Rh₅W₃ in No. 38 by r2SCAN meta-GGA → maximum first-shell bond length around tungsten 2.810 angstrom
BaMgPd2Al2 in P-3m1 by PET-MAD-S 1.6 (machine-learned potential) → lowest optical phonon frequency at Γ (imaginary shown as negative) 50.10 cm⁻¹
AsO₄Sc in No. 65 by DFT (PBEsol) → lowest optical phonon frequency at Γ (imaginary shown as negative) 109.5 cm⁻¹
IrRh₂Zn in No. 119 by DFT (PBEsol) → bulk modulus K 266 GPa
MgRh5 in R32, +2.4% biaxial strain in the (0001) plane, other dimensions held by r2SCAN meta-GGA → average nearest-neighbour interatomic distance 2.672 angstrom, d_min(Mg–first shell) 2.714 angstrom, maximum first-shell bond length around magnesium 2.795 angstrom
ordered MgSe₀.₇₅Te₀.₂₅ in No. 8, +0.5% uniaxial strain along [010] by HSE06 hybrid DFT → calculated smallest valence-to-conduction band gap at the same k-point 2.951 eV
As₂Ga₂In₅P₅ in No. 160, at 1 GPa by HSE06 hybrid DFT → length of lattice vector a 4.107 angstrom, c lattice constant 70.64 angstrom, theoretical density 4.915 g/cc, average nearest-neighbour interatomic distance 2.476 angstrom, d_min(P–first shell) 2.356 angstrom, maximum first-shell bond length around phosphorus 2.549 angstrom
AuPd in Pmma, on the lattice of AuAg by r2SCAN meta-GGA → average nearest-neighbour interatomic distance 2.851 angstrom, mean distance between the palladium site and the 12 closest atoms 2.908 angstrom
ordered Sc₀.₇₅Al₀.₂₅N in No. 65 by DFT (PBEsol) → V/N 10.5 Å3/atom
LaCu3B in Pm-3m, on the lattice of LaRh3B by HSE06 hybrid DFT → density of states N(E) averaged over approximately EF ± 0.2 eV 0.484 states/eV per atom
B₂Mo₂W in No. 127 by PET-MAD-S 1.6 (machine-learned potential) → GH 158.9 GPa, polycrystalline Young's modulus (Hill) 393.4 GPa, second-order elastic constant C11 472.6 GPa, second-order elastic constant C12 141.1 GPa, second-order elastic constant C13 143.9 GPa, second-order elastic constant C33 448.6 GPa
Ge₃Hg₄SiTe₄ in No. 156, -2.25% biaxial strain in the (0001) plane by r2SCAN+SOC → calculated electronic band gap 0.00 eV